DFT results

cubic PtZn3(110) surface (space group Pm-3m, no. 221) by r²SCAN => specific surface energy 1.1 J m⁻²
monoclinic AuGe6P6(001) surface (space group C2/m, no. 12) by r²SCAN => specific surface energy 0.2 J m⁻²
tetragonal SrB2C2(101) surface (space group I4/mcm, no. 140) by r²SCAN => specific surface energy 1.2 J m⁻²
Tl2CS3 (space group C2/c), (110) surface by r2SCAN+rVV10 => specific surface energy 0.3 J m⁻²
orthorhombic SrLa2NiS2(010) surface (space group Cmcm, no. 63), ISPIN = 1 by r²SCAN => specific surface energy 0.4 J m⁻²
orthorhombic FeCoSi(012) surface (space group Pnma, no. 62) by r²SCAN => specific surface energy 1.9 J m⁻²
orthorhombic ordered In0.5Al0.5Sb(130) surface (space group Pmc21, no. 26) by r2SCAN+rVV10 => specific surface energy 0.6 J m⁻²
monoclinic Ta35WN18(110) surface (space group Cm, no. 8) by r²SCAN => specific surface energy 2.9 J m⁻²
monoclinic NiCu16ZnGe6(101) surface (space group Pm, no. 6), ISPIN = 1 by r²SCAN => specific surface energy 1.1 J m⁻²
monoclinic Sr3W2O9(113) surface (space group C2/c, no. 15) by r²SCAN => specific surface energy 0.6 J m⁻²
ThGeS4 (space group I41/a), (100) surface by r2SCAN+rVV10 => specific surface energy 0.6 J m⁻²
tetragonal CdAlBS4(102) surface (space group I-4, no. 82) by r2SCAN+rVV10 => specific surface energy 0.7 J m⁻²
tetragonal magnesium sulphate(114) surface (space group I41/a, no. 88) by r²SCAN => specific surface energy 0.1 J m⁻²
monoclinic Ta19Pt3Zn8(310) surface (space group Cm, no. 8) by r²SCAN => specific surface energy 2.4 J m⁻²
orthorhombic ZnSc4Hf(AsO4)6(010) surface (space group Imm2, no. 44) by r²SCAN => specific surface energy 0.7 J m⁻²
orthorhombic GdIn12Al3F24(012) surface (space group Fmmm, no. 69) by r²SCAN (remark: perhaps lowered by a distortion) => specific surface energy 0.0 J m⁻²
SnCl4 (space group P21/c), (001) surface by r2SCAN+rVV10 => specific surface energy 0.1 J m⁻²
monoclinic OsSbSe(100) surface (space group P21/c, no. 14) by r2SCAN+rVV10 => specific surface energy 1.6 J m⁻²
orthorhombic MgSb2(013) surface (space group Immm, no. 71) by r2SCAN+rVV10 => specific surface energy 0.5 J m⁻²
epsilon-FeSi (space group P213), (201) surface by r²SCAN => specific surface energy 2.2 J m⁻²
monoclinic Nb3GaSi5(13-1) surface (space group C2, no. 5) by r²SCAN => specific surface energy 2.0 J m⁻²
orthorhombic Y2BiInS6(111) surface (space group Ibca, no. 73) by r²SCAN => specific surface energy 0.4 J m⁻²
triclinic Zn5Ga16Sn3SbAs23(100) surface (space group P1, no. 1) by r²SCAN => specific surface energy 0.7 J m⁻²
Ga6AlAs4Te4 (space group F-43m), (100) surface by r2SCAN+rVV10 => specific surface energy 0.6 J m⁻²
tetragonal SrRu2Ge2(001) surface (space group I4/mmm, no. 139) by r²SCAN => specific surface energy 1.0 J m⁻²
tetragonal BiTh2O2(112) surface (space group I4/mmm, no. 139) by r²SCAN => specific surface energy 1.0 J m⁻²
hexagonal Ca2ThO3(21-30) surface (space group P63/mmc, no. 194) by r²SCAN => specific surface energy 0.9 J m⁻²
hexagonal Ba3Sr3CuSb2(21-30) surface (space group P-62m, no. 189) by r²SCAN (remark: perhaps lowered by a distortion) => specific surface energy 0.5 J m⁻²
rhombohedral Ba3In(BO3)3(02-21) surface (space group R-3, no. 148) by r²SCAN => specific surface energy 0.9 J m⁻²
monoclinic CdZrSn5O13(10-1) surface (space group C2/m, no. 12) by r²SCAN => specific surface energy 1.3 J m⁻²
rhombohedral CuGaAl(0001) surface (space group R-3m, no. 166) by r²SCAN => specific surface energy 1.0 J m⁻²
Na4Cu6Mg2As4SeS12 (space group I-42m), (101) surface by r²SCAN (remark: may be polar) => specific surface energy 0.4 J m⁻²